First-principles data

Calculations on interstitial O near the Al2SiO5/GaN(0001) interface (3.1 Å into the amorphous Al2SiO5 from interface 2, the N face, (000-1), of GaN against Al2SiO5, bonded to 1 Al + 1 O at charge +1, bonded to 1 Al + 1 Si at charge -2) with HISS (remark: one site in one model; shallow levels aren't counted; includes a wider rearrangement of the stack; the defect moves or rebonds away from this site) yield a stable charge state at the VBM of GaN of 1 e and a stable charge state for the Fermi level at the GaN conduction band minimum of -2 e.

Calculations on C on Ga's site with added H near the interface of Si3N4 on the polar faces of GaN (5.7 Å deep in GaN, interface 1, Ga-face (0001) GaN/Si3N4) with HSE06 hybrid DFT (remark: one site in one model; shallow levels aren't counted; the passivant doesn't stay bonded at the defect) yield a stable charge state at the VBM of GaN of 2 e and a stable charge state for the Fermi level at the GaN conduction band minimum of 0.00 e.

Calculations on an O vacancy near the interface of Al2O3 on GaN(0001) (4.8 Å into the amorphous Al2O3 from interface 1, the Ga face, (0001), of GaN against Al2O3) with HISS (remark: one site in one model; shallow levels aren't counted; a lower state of another sort isn't counted; a lower structure may be missing) yield a stable charge state at the VBM of GaN of 2 e and a stable charge state for the Fermi level at the GaN conduction band minimum of 0.00 e.

With TASK, we obtain for a Ga DB (N_3 back-bonds) with added O, SiO2 on polar GaN, near-interface (0.7 Å deep in GaN, interface 1, Ga-face (0001) GaN/SiO2) (remark: one site in one model; shallow levels aren't counted; a lower structure may be missing; the passivant also bonds to other atoms) a stable charge state at the VBM of GaN of 1 e and a stable charge state for the Fermi level at the GaN conduction band minimum of -1 e.